Computed values

| Crystal | Space group | Case | Functional | Remark | Result |
|---|---|---|---|---|---|
| monoclinic Sb4S3Te3 | Cm | - | r2SCAN+D3(BJ)-ATM | - | conduction-band effective mass 0.23 m₀ |
| Ga2AlInO6 | R3 | neutral Ga vacancy (site 2 of 2), 40-atom cell, from the pure elements | WC | doubtful: it includes the strain energy of another functional's geometry | E_f 9.43 eV |
| orthorhombic InGaAlAs3 | Pmm2 | neutral gallium vacancy, 24-atom host supercell | revPBE | - | computed width of the largest electronic gap close to E_F 0.553 eV; computed HOMO-LUMO gap 0.000 eV |
| orthorhombic HZO | Pmmn | (010) surface plane, film 3.5 angstroms in thickness | PBE0@PBE | - | electron affinity (EA) 1.30 eV |
| monoclinic Sb4Se3Te3 | P2/m | two-dimensional (2D) nanosheet, number of layers: 2 | rev-vdW-DF2 | doubtful: the gap is so narrow that the bands may be inverted | direction-averaged hole mass m_h (harmonic mean) 0.166 m₀ |
| trigonal HfZrS4 | P-3m1 | neutral sulfur vacancy (site 3 of 4), 36-atom supercell, elemental reference states | PBE+D3(BJ) | - | E_f 3.58 eV |
| rhombohedral LaAlO3 | R-3c | (11-20) surface, 8.0 Å film | SevenNet-0 (machine-learned potential) | - | surface energy γ 1.18 J/m2 |
| TiO2 | - | (110) film, about 12 Å thick, with Se for the outermost O | HSEsol | - | total magnetic moment per atom 0.10 μB per atom |
| orthorhombic IrSbTe | Pca2_1 | - | GGA-PBEsol | doubtful | heat of formation -0.40 eV atom⁻¹ |
| trigonal Ta3NbSi4C8 | P3m1 | - | PET-MAD-S 1.6 (machine-learned potential) | - | heat of formation -0.12 eV atom⁻¹ |
| As4Sb4Se5STe6 | P-1 | - | PET-OMat-S+D3(BJ) (machine-learned potential) | - | atomic volume 26.7 Å3/atom |
| monoclinic GaSc2AlB2N6 | Cm | - | GGA-PBE | doubtful | direction-averaged hole mass m_h (harmonic mean) 1.250 m₀ |